First-principles data

Compound & Symmetry & Case & Method & Remark & E$_{form}$ [eV] \\
\hline
SrCuSb & P6$_{3}$/mmc & neutral $\mathrm{Sr_{Sb}}$ defect, 24-atom cell, μ$_{i}$ = μ$_{i}$(pure element) & r²SCAN & - & 5.48 \\
InGaAl2Sb4 & I-42m & neutral In-on-Al antisite, 32-atom cell, from the pure elements & r²SCAN & - & 0.09 \\
β-LiPb & Pm$\bar{3}$m & neutral $\mathrm{V_{Li}}$ defect, supercell size: 32 atoms, chemical potential limit: Pb-rich & PBE+D3 & doubtful & 0.34 \\
GeBiSbTe4 & R3m & neutral Ge interstitial, 28-atom cell, from the pure elements & r2SCAN+rVV10 & - & 2.00 \\